With PW6B95-D3(BJ)//ωB97X-D3(BJ), we obtain for the gas-phase ligand exchange RuF5 + SiCl4 → RuClF4 + SiCl3F (remark: not checked against measurements) a quartet-path enthalpy barrier at 298 K measured from the separated reactants of -36.1 kJ/mol.
With ωB97M-V//ωB97X-D3(BJ), we obtain for the gas-phase reaction Ru(dmpd)2 + Si(OH)(NH2)3 → Ru(OSi(NH2)3)(dmpd) + Hdmpd (second reactant: a molecular model of a silanol on nitride; surface modeled: silicon nitride; Hdmpd: 2,4-dimethyl-1,3-pentadiene, dmpd: 2,4-dimethylpentadienyl) (remark: not checked against measurements; the saddle lies below the separated products) a Δ‡H at 298 K (singlet PES, referenced to separated reactants) of 63.6 kJ/mol.
Calculations on the gas-phase reaction GeCl3OCH3 + CH3OH → GeCl2(OCH3)2 + HCl with CCSD(T)//ωB97X-D3(BJ) (remark: the same calculation in ωB97M-V missed its lab check on activation energies; its basis overbinds saddles with such heavy atoms, so the barrier is probably too low) yield a Δ‡H at 298 K (singlet PES, referenced to separated reactants) of 59.2 kJ/mol.
With ωB97M-V//ωB97X-D3(BJ), we obtain for the gas-phase abstraction Ru(MeCp)2 + NH2 → Ru(cyclo[C(CH2)CHCHCHCH])(MeCp) + NH3 (remark: this method missed its lab check on activation energies) a H(TS) − H(separated reactants) at 298 K on the doublet (S = 1/2) surface of 26.9 kJ/mol.
Calculations on the gas-phase abstraction IrH(CO)4 + Cl → Ir(CO)4 + HCl with CCSD(T)//ωB97X-D3(BJ) (remark: the same calculation in ωB97M-V missed its lab check on activation energies; strong spin-orbit coupling is left out; its basis overbinds saddles with such heavy atoms, so the barrier is probably too low) yield a H(TS) − H(separated reactants) at 298 K on the doublet (S = 1/2) surface of -37.6 kJ/mol.
With PBE0-D3(BJ)//ωB97X-D3(BJ), we obtain for the gas-phase reaction InH2Cl + H2 → InH3 + HCl (remark: the same calculation in ωB97M-V missed its lab check on activation energies; the saddle lies below the separated products) a Δ‡H at 298 K (singlet PES, referenced to separated reactants) of 106.2 kJ/mol.
Calculations on the gas-phase reaction WOF4 + CH3CH(CH3)OH → WO(CH3CH(CH3)O)F3 + HF with PBE0-D3(BJ)//ωB97X-D3(BJ) (remark: the same calculation in ωB97M-V missed its lab check on activation energies; the saddle lies below the separated products) yield a Δ‡H at 298 K (singlet PES, referenced to separated reactants) of -11.0 kJ/mol.
With PW6B95-D3(BJ)//ωB97X-D3(BJ), we obtain for the gas-phase protolysis WH3Cl3 + H2 → WH4Cl2 + HCl (remark: the same calculation in ωB97M-V missed its lab check on activation energies; a lower saddle may exist) a Δ‡H at 298 K (singlet PES, referenced to separated reactants) of 126.5 kJ/mol.
Calculations on the reaction CrO2Cl2 + CH3CH(CH3)OH → CrO2(CH3CH(CH3)O)Cl + HCl in the gas phase with PBE0-D3(BJ)//ωB97X-D3(BJ) (remark: the same calculation in ωB97M-V missed its lab check on activation energies) yield a Δ‡H at 298 K (singlet PES, referenced to separated reactants) of 41.8 kJ/mol.
With ωB97M-V//ωB97X-D3(BJ), we obtain for the gas-phase reaction of Al(CH3CH(CH3)O)(CH3)2 with PH3 to form Al(CH3)2(PH2) and CH3CH(CH3)OH (remark: this method missed its lab check on activation energies; the saddle lies below the separated products) a Δ‡H at 298 K (singlet PES, referenced to separated reactants) of 71.6 kJ/mol.
Calculations on the gas-phase reaction of Ir(CH2CHCH2)(CO)2 with CH4 giving the oxidative-addition product IrH(CH2CHCH2)(CH3)(CO)2 with PBE0-D3(BJ)//ωB97X-D3(BJ) (remark: the same calculation in ωB97M-V missed its lab check on activation energies) yield a Δ‡H at 298 K (singlet PES, referenced to separated reactants) of 126.2 kJ/mol.
Calculations on the gas-phase protolysis BCl2OH + H2O → BCl(OH)2 + HCl with r2SCAN-D4//ωB97X-D3(BJ) (remark: the same calculation in ωB97M-V missed its lab check on activation energies) yield a Δ‡H at 298 K (singlet PES, referenced to separated reactants) of 28.6 kJ/mol.